Pd2AuH2 (I4/mmm) was studied in DFT (r2SCAN), where its formation energy equals -0.04 eV/atom.
Within r2SCAN+rVV10, Rb2MgSiSe4 (Fddd) is found to have a formation energy of -1.24 eV/atom.
Within r2SCAN+rVV10, trigonal strontium magnesium zinc phosphide (SrMgZnP2) (P3m1, trigonal) is found to have a formation energy of -0.99 eV/atom.
BaBeAlI7 (P1) was studied in r2SCAN+rVV10, where its formation energy equals -1.09 eV/atom.